Simulation summary

We ran optB88-vdW//r²SCAN+rVV10 on (cyclopentadienyl)tris(dimethylamido)hafnium adsorbed on dehydrated amorphous SiO$_2$ with 1.4 free OH groups per nm² and strained, exposed Si atoms (1.45 nm² of surface per supercell) (remark: not checked against measurements; one patch of a glass that a learned potential made; the adsorbed molecule has a nearly broken bond; the slab has a lower form) and found that its E$_{ads}$ of the molecule (negative = bound) is -3.57 eV.
When (1,3-cyclohexadiene)(p-cymene)ruthenium adsorbed on a full inhibitor layer of butanethiol (bound by BuSH → C4H9S* + ½ H2; 5.7 per nm²), less one molecule per cell, on clean ruthenium (0001) surface (1.57 nm² of surface per supercell) is calculated with r²SCAN+rVV10 (remark: not checked against measurements), the E$_{ads}$ of the molecule (negative = bound) is -0.79 eV.
When MoOF4 adsorbed on a-Al$_2$O$_3$ with an OH site density of 7.2 sites/nm² (1.11 nm² of surface per supercell) is calculated with ωB97M-V//r²SCAN+rVV10 (remark: not checked against measurements; one patch of a glass that a learned potential made; the reference surface relaxed to a lower form; the slab has a lower form), the E$_{ads}$ of the molecule (negative = bound) is -2.03 eV.
When Mo(CO)6 adsorbed on a full inhibitor layer of 3-hexyne (bound by hexyne → C6H9* + ½ H2; 3.4 per nm²), less one molecule per cell, on clean tungsten (110) surface (1.48 nm² of surface per supercell) is calculated with optB88-vdW//r²SCAN+rVV10 (remark: not checked against measurements; the adsorbed molecule has taken so much charge that it has all but reacted), the E$_{ads}$ of the molecule (negative = bound) is -3.16 eV.
When H2 adsorbed on a full inhibitor layer of butanethiol (bound by BuSH + OH* → C4H9S* + H2O; 3.3 per nm²) on a-HfO$_2$ with an OH site density of 6.7 sites/nm² (1.19 nm² of surface per supercell) is calculated with optB88-vdW//r²SCAN+rVV10 (remark: r2SCAN+rVV10 missed its lab check on layers' densities and losses; one patch of a glass that a learned potential made), the E$_{ads}$ of the molecule (negative = bound) is -0.04 eV.
When MoO2Cl2 adsorbed on a full inhibitor layer of aniline (bound by aniline → C6H6N* + ½ H2; 4.5 per nm²), less one molecule per cell, on bare (100) face of TiN (1.78 nm² of surface per supercell) is calculated with rev-vdW-DF2//r²SCAN+rVV10 (remark: not checked against measurements), the E$_{ads}$ of the molecule (negative = bound) is -3.45 eV.
When H2 adsorbed on wurtzite CoO(0001) with 5.7 bridging OH per nm² (a model of cobalt's native oxide), carrying the product of MoCl5 → MoCl4* + Cl* (1.40 nm² cell) is calculated with HSE06-D3(BJ)//r²SCAN+rVV10 (remark: not checked against measurements; the precursor's own reaction is doubtful), the E$_{ads}$ of the molecule (negative = bound) is 0.12 eV.
We ran HSE06-D3(BJ)//r²SCAN+rVV10 on dichlorobis(cyclopentadienyl)hafnium adsorbed on a full inhibitor layer of acetic acid (bound by AcOH + NH2* → C2H3O2* + NH3; 4.3 per nm²), less one molecule per cell, on amorphous Si$_3$N$_4$ with surface densities of 4.3 NH$_2$ and 4.3 NH per nm² (1.16 nm² of surface per supercell) (remark: not checked against measurements; one patch of a glass that a learned potential made; the slab has a lower form) and found that its E$_{ads}$ of the molecule (negative = bound) is -1.11 eV.